Calculated properties

At the PBEsol level, ZrTi3Si4 (space group Cm) (-1% uniaxial strain along [100]) shows a lowest optical phonon frequency at Γ (imaginary shown as negative) of 154.6 cm⁻¹.